DFT (PBEsol) gives ZrRu$_2$Sb in P4/mmm a formation energy of -0.43 eV per atom.